r²SCAN molecular dynamics predicts that the recoil ejection of O from the surface of clean Al(111) surface after addition of 14.5 O/nm² (kick along the outward normal to the O atom, which has 3 O-Al bonds to the surface and is outermost, 0.83 nm² cell at 0 K) (remark: not checked against measurements) has an outward kinetic energy left to the O once it has escaped (estimated after a recoil of 11.43 eV) of 1.11 eV and an outward kinetic energy left to the O once it has escaped (estimated after a recoil of 12.44 eV) of 2.34 eV.